Calculated properties

Within DFT-HSE06, Hf substituting for V in LaVO4 (space group P21/c) (1 in 4) is found to have a substitution energy of 1.43 eV.
Al substituting for Cd (3-fold site) in NaCd4As3 (space group R-3m) (1 in 16) was studied in DFT-r2SCAN (remark: doubtful), where its substitution energy equals 0.11 eV.
The point defect Fe_Ni in Ni₃In₂Se₂ shandite (1 in 12) was studied in MACE-MPA-0 (machine-learned potential), where its substitution energy equals 0.55 eV.
The point defect Zr_Cu in stannite Cu₂ZnSnSe₄ (1 in 10) was studied in SevenNet-0 (machine-learned potential), where its substitution energy equals -1.33 eV.